Computed values

At the rev-vdW-DF2 level, the band of the C-O stretch of CO bonded to Ru (mixed with the C-O stretch of CO bonded to W; one mode per cell) at the reacting site before the step W(CO)5* → W(CO)4* + CO* (earlier: W(CO)6 dissociates at its bond to CO) on clean Ru(0001) (A_cell = 1.0 nm²) (remark: such values missed their lab check in r2SCAN+rVV10) shows a wave number (harmonic) of 1959 cm⁻¹.
According to rev-vdW-DF2//r2SCAN+rVV10, InMe3 adsorbed on bare β-Si3N4(10-10) (coverage 0.76 per nm², reacted: split into InCH3 (on N) and 2 × CH3 (on Si), 2 In-C bonds opened) (remark: not checked against measurements) has an adsorption energy with surface reaction, referenced to the gas-phase molecule (exothermic negative) of -6.90 eV.
According to PBEsol on HSE06 geometries, Zr-site Y neighboring O-site F in zircon-type ZrSiO₄ (charge +1, spin 1/2, about C1 symmetry, nucleus: O with 1 Si at 1.66 Å and 2 Zr at 2.23 to 2.28 Å, 2.44 Å from the atom with the most spin) (remark: the sign means little, as η is near 1) has a quadrupolar coupling constant χ of oxygen-17 of 2.69 MHz.
At the HSE level, N-site O neighboring a B antisite on the N site in hexagonal boron nitride (at the measured lattice, charge 0, spin 1/2, about C1 symmetry, nucleus: N with 3 B at 1.44 to 1.45 Å, 3.27 Å from the atom with the most spin, the higher in isotropic coupling's size of 2 such) shows a ¹⁴N isotropic hyperfine coupling constant of 4.08 MHz, a ¹⁴N anisotropic hyperfine constant b (A∥ = a + 2b) of 1.03 MHz, a ¹⁴N quadrupole coupling constant e²qQ/h of -0.11 MHz, a ηQ of 0.29, a N↑ − N↓ in the atom's Voronoi cell of 0.021 electrons and an integrated s spin density inside the atomic PAW sphere of 0.002 electrons.
According to HSE, Pt on Zn's site in wurtzite ZnO [P63mc] (charge -1, spin 1/2, about Cs symmetry, nucleus: Zn with 4 O at 1.98 to 1.99 Å, 2.85 Å from the atom with the most spin, mean of 2 alike) (remark: the isotropic part lacks core polarization) has a ⁶⁷Zn A-tensor principal value closest to zero of -3.97 MHz, an intermediate-magnitude principal value of the ⁶⁷Zn hyperfine tensor of -6.26 MHz and a ⁶⁷Zn principal hyperfine coupling constant (largest in magnitude) of -8.43 MHz.
At the HSE06 on r2SCAN geometries level, an O atom (bonded to 2 In and 2 Ga at 1.87 to 2.43 Å) in amorphous In-Ga-O with In:Ga = 1:5 (no defects, quench #7) (remark: such values missed their lab check; a learned potential made the glass) shows an electric quadrupole coupling constant C_Q of the O-17 nucleus of 2.34 MHz.
At the ωB97X-D3(BJ) level, the transition state of the gas-phase protolysis YCp3 + HCOOH → Y(HCOO)Cp2 + CpH (singlet path) shows a length of the developing hydrogen–carbon bond of 1.40 angstrom and a MBO of the forming H–C bond of 0.44.
At the RPBE level, a single nickel adatom at a close-packed step of Nb(110) (remark: the same calculation in r2SCAN+rVV10 missed its lab check on barriers; the slab's magnetism may be an artefact) shows an activation energy for adatom hopping on the upper terrace of 0.377 eV, a diffusion barrier for hopping along the lower step edge of 0.401 eV, a descent saddle-point energy for the hop mechanism, relative to the upper-edge adsorption site of 0.918 eV, a step-edge (Ehrlich–Schwoebel) barrier for interlayer hopping, descent saddle minus terrace saddle of 0.637 eV, a downhill exchange barrier at the step, from the upper edge of 0.618 eV and an Ehrlich–Schwoebel barrier for exchange (step-descent saddle energy minus terrace saddle energy) of 0.337 eV.
According to r2SCAN+rVV10, the etch step *Ru + *OH + HF(g) → *Ru-F + H2O(g) (HF turning OH into H2O; once the site has reacted with 1 HF) on clean RuO₂(110) slab (A = 1.18 nm² per surface cell) (remark: r2SCAN+rVV10's magnetism here may be an artefact) has a Ru-F distance of the newly formed bond in the product of 1.88 angstrom.
At the r2SCAN+rVV10 level, the reaction Al-O + CH3OH → Al-OCH3 + H-O of one molecule with one Al-O bond in vitreous LaAlO₃ (at one 1.75 Å bond picked as typical, with the attacked Al bonded to 4 O, and the leaving O to 2 Al and 2 La at angles of 85°, 121° and 126° to the bond, with the molecule beside it, before it reacts) (remark: a learned potential made the glass; other bonds change too) shows a leaving-group distance d(Al–O_lg) at the attacked Al of 1.75 angstrom, a distance of the molecule's oxygen atom from the attacked aluminum atom of 3.00 angstrom, a distance between the O of the molecule and the transferred H of 1.03 angstrom and an O(leaving)–H(transferred) distance of 1.47 angstrom.
According to DD-PBE0 on HSE06 geometries, O-site S neighboring O-site C in monoclinic hafnium oxide (charge -1, spin 1/2, on the O site with 4 Hf at a mean 2.20 Å and the O site with 3 Hf at a mean 2.08 Å, about C1 symmetry, nucleus: Hf with 6 O at 2.09 to 2.21 Å and 1 S at 2.42 Å, 4.55 Å from the atom with the most spin) (remark: this charge is never the stable one) has a N↑ − N↓ in the atom's Voronoi cell of 0.039 electrons.
According to HSE06-D3(BJ)//r2SCAN+rVV10, the reaction Mg* + 2 F* + 2 Hacnac(g) → Mg vacancy + Mg(acnac)2(g) + 2 HF(g) (acnac = 4-iminopent-2-en-2-olate) at a top Mg atom (originally bonded to 5 F) on MgF₂(110) surface (A = 1.58 nm² per surface cell) (remark: r2SCAN+rVV10 missed its lab check on which materials etch) has an energy change of the overall reaction per etched atom of 4.94 eV.